Ti2N in P42/mnm, Sn migration by the vacancy mechanism, on Ti's site, paired with a vacancy of Ti, rich limits set by the pure elements or spontaneous vacancies, ignoring other compounds by optB86b-vdW on r2SCAN geometries (remark: the same calculation in r2SCAN missed its lab check; diffusion in real samples may be far faster) => Q with thermal equilibrium vacancies (Ti-rich limit) 4.79 eV, Q with thermal equilibrium vacancies (N-rich limit) 2.61 eV
TiC in Fm-3m, vacancy-mediated migration of Ru, replacing carbon, paired with a vacancy on the C sublattice, rich limits from elemental solids or vacancy formation energy falling to zero, secondary compounds ignored by RPBE on r2SCAN geometries (remark: the same calculation in r2SCAN missed its lab check; diffusion in real samples may be far faster) => Q with thermal equilibrium vacancies (Ti-rich limit) 1.68 eV, Q with thermal equilibrium vacancies (C-rich limit) 2.18 eV
TiAl3 in I4/mmm, vacancy-mediated migration of Ge, replacing aluminum, paired with a vacancy on the Al sublattice, rich limits from elemental solids or vacancy formation energy falling to zero, secondary compounds ignored by optB86b-vdW on r2SCAN geometries (remark: the same calculation in r2SCAN missed its lab check; an upper bound; diffusion in real samples may be far faster) => Q with thermal equilibrium vacancies (Ti-rich limit) 2.63 eV, Q with thermal equilibrium vacancies (Al-rich limit) 3.17 eV
WSi2 in I4/mmm, Ag migration by the vacancy mechanism, on W's site, paired with a vacancy of W, rich limits set by the pure elements or spontaneous vacancies, ignoring other compounds by DFT (r2SCAN) (remark: this method missed its lab check; may not be converged with the cell's size; an upper bound; diffusion in real samples may be far faster) => Q with thermal equilibrium vacancies (W-rich limit) 9.98 eV, Q with thermal equilibrium vacancies (Si-rich limit) 9.05 eV